| crystal | space group | case | theory | remark | result |
|---|---|---|---|---|---|
| monoclinic Cu$_3$Al$_2$ | C2/m | (0 0 1)-oriented surface, t$_{film}$ = 15.5 Å | r2SCAN meta-GGA | - | electronic DOS in a window of about ±0.2 eV centered on the Fermi energy 0.275 states/eV per atom |
| monoclinic yttrium orthoscandate | P2$_1$/m | (0 1 0)-oriented surface, t$_{film}$ = 7.5 Å | WC | - | ionization potential 4.85 eV |
| tetragonal cadmium diarsenide | I4$_1$22 | neutral arsenic on the cadmium site, 24 atoms per supercell | GGA-PBE | doubtful: the moment doesn't fit the electron count, so bands are partly filled on this k-mesh | theoretical energy gap between occupied and unoccupied states 0.000 eV |
| tetragonal ordered Sc$_{0.5}$Al$_{0.5}$N | P4/mmm | (1 1 0)-oriented surface, t$_{film}$ = 17.2 Å | r2SCAN meta-GGA | - | surface energy 1.11 J/m² |
| trigonal ZrWSi | P31m | neutral zirconium on the tungsten site, 27-atom cell, chemical potentials of the pure elements | vdW-DF | doubtful: it includes the strain energy of another functional's geometry | E$_f$ 0.04 eV |
| monoclinic ordered Zr$_{0.5}$Ti$_{0.5}$S$_2$ | P2$_1$/m | (0 1 0)-oriented surface, t$_{film}$ = 3.7 Å | HSE06 hybrid DFT | - | ionization potential 6.94 eV |
| Ta3Nb2 | C2/m | (001) surface, 15.4 Å film | r²SCAN+rVV10 | - | workfunction 3.83 eV |
| tetragonal MgAg$_3$ | I4/mmm | (1 0 0)-oriented surface, t$_{film}$ = 6.1 Å | GGA-PBEsol | - | theoretical E$_g$ 0.00 eV |
| monoclinic ordered YSc$_{0.5}$Al$_{0.5}$Ga$_2$N$_4$ | C2/m | - | rev-vdW-DF2 | doubtful: it includes the strain energy of another functional's geometry | enthalpy of formation -0.90 eV per atom |
| ordered YCI$_{0.25}$Br$_{0.75}$ | - | two-dimensional structure | PET-OMAD-S (machine-learned potential) | - | mixing enthalpy ΔH$_{mix}$ with respect to YCBr and YCI in the same 2D structure 0.816 meV/atom |
| trigonal LiTa$_2$S$_4$ | P$\bar{3}$m1 | two-dimensional structure, 2-layer | optB88-vdW | - | workfunction 5.99 eV |
| monoclinic Ir$_2$B$_3$ | C2/m | (1 0 0)-oriented surface, t$_{film}$ = 20.9 Å | GGA-PBE | - | mean NN distance 1.988 Å; film thickness t from the outermost nuclear positions 19.49 Å; shortest interatomic distance 1.732 Å |
| Ge2AsP | Cm | - | PET-OMAD-S+D3(BJ) (machine-learned potential) | - | minimum optical phonon frequency ω$_{min}$ at the Γ point (imaginary modes negative) 58.35 cm^-1 |
| NbWS$_4$ | - | tantalum incorporated on the niobium sublattice in a sheet, 1 out of 6 | r²SCAN+SOC | - | electronic DOS in a window of about ±0.4 eV centered on the Fermi energy 0.390 states/eV per atom |
| trigonal In$_2$NP | P3m1 | (11$\bar{2}$0)-oriented surface, t$_{film}$ = 3.9 Å | WC | - | theoretical E$_g$ 1.67 eV |
| purple plague (gold dialuminide) | - | copper incorporated on the gold sublattice, 1 out of 16 | r2SCAN meta-GGA | - | a-axis length 5.994 Å; ⟨d⟩ from the doped site to its 8 NNs 2.498 Å; relative change in mean atomic volume -0.784 % |
| hexagonal ZrTaN$_2$ | P$\bar{6}$m2 | - | PET-OMAD-S (machine-learned potential) | - | elastic stiffness c44 138.4 GPa |
| rhombohedral ordered Sn$_{0.5}$Ge$_{0.5}$C | R3m | - | PET-OMAD-S (machine-learned potential) | - | volume per atom 13.9 Å^3/atom |
| GeBi2Te4 | - | sheet, under +1% of biaxial strain in its plane | PW91 | - | E$_{vac}$ − E$_{CBM}$ 4.34 eV |
| monoclinic GeCSi$_6$ | Cm | (0 1 0)-oriented surface, t$_{film}$ = 9.3 Å | GGA-PBEsol | doubtful: it includes the strain energy of another functional's geometry | surface energy 1.34 J/m² |
| Ba2F2BrCl | P4mm | Se substituting for Cl, 1 in 4 | r2SCAN meta-GGA | doubtful: it includes the strain energy of another functional's geometry | substitutional energy 3.29 eV |
| ScInSb$_4$Se$_8$Br$_2$ | - | two-dimensional structure | rev-vdW-DF2 | - | ionization potential 5.61 eV |
| rhombohedral ordered K$_{0.5}$Na$_{0.5}$TaO$_3$ | R3 | - | rSCAN | doubtful: it includes the strain energy of another functional's geometry | ΔH$_{mix}$ relative to NaTaO$_3$ (R$\bar{3}$) and KTaO$_3$ (R$\bar{3}$) 15.05 meV/atom |
| monoclinic ordered Al$_{0.6}$In$_{0.4}$As$_{0.6}$Sb$_{0.4}$ | Cm | - | PBE+D3(BJ) | doubtful: it includes the strain energy of another functional's geometry | enthalpy of formation -0.19 eV per atom |